First-principles data

## Li2TlAlSe4 [I-4], neutral Li vacancy (site 2 of 2), 32-atom cell, from the pure elements
SOGGA results
remark: doubtful: it includes the strain energy of another functional's geometry
formation energy E_f: 3.25 eV

## ordered In₀.₇₅Ga₀.₂₅P₀.₂₅Sb₀.₇₅ [R3m], neutral point defect V_Sb (next to 4 In), pure-element reservoirs, 32-atom supercell
PET-MAD-S 1.6 (machine-learned potential) results
formation energy E_f: 2.34 eV

## FrAuSe [Cmcm], neutral point defect V_Au, pure-element reservoirs, 24-atom supercell
LDA results
remark: doubtful: it includes the strain energy of another functional's geometry
formation energy E_f: 0.97 eV

## Al2CO [P-4m2], neutral C vacancy, 32-atom cell, from the pure elements
r2SCAN results
formation energy E_f: 3.10 eV

## TaMoIr₂Co₄ [Amm2], neutral point defect V_Ir, pure-element reservoirs, 32-atom supercell
LDA results
remark: doubtful: it includes the strain energy of another functional's geometry
formation energy E_f: 3.79 eV

## Sc6IrAg5 [Immm], neutral Ir-on-Sc antisite (next to 6 Ag, 2 Ir and 6 Sc), 24-atom cell, from the pure elements
r2SCAN results
formation energy E_f: -0.69 eV

## Ca₂CuZn₄Ge₃ [P4̄m2], neutral point defect Cuᵢ, pure-element reservoirs, 30-atom supercell
MACE-MPA-0 (machine-learned potential) results
formation energy E_f: 1.05 eV

## Pb₇SeTe₆ [I4/mmm], neutral point defect Te_Pb (site 2 of 4), pure-element reservoirs, 28-atom supercell
PBEsol results
remark: doubtful
formation energy E_f: 1.26 eV